Q: What does transition-state theory on r2SCAN+rVV10 give for tricarbonyl(trimethylenemethane)ruthenium adsorbed on a full inhibitor layer of pivalic acid (bound by tBuCOOH + OH* → C5H9O2* + H2O; 2.8 per nm²) on a-SiO2 with an OH site density of 4.1 sites/nm² (supercell area of 1.45 nm²) (remark: not checked against measurements; one patch of a glass that a learned potential made; the slab has a lower form; with estimated vibrations)?
A: The Arrhenius E_des for intact molecular desorption at 250 °C is 0.52 eV, the log10 of the pre-exponential for desorption of the adsorbed molecule without reaction, in s⁻¹, at 250 °C is 17.6, the log10 of the molecular desorption rate constant in s⁻¹ at 150 °C is 11.3 and the log10 of the molecular desorption rate constant in s⁻¹ at 250 °C is 12.5.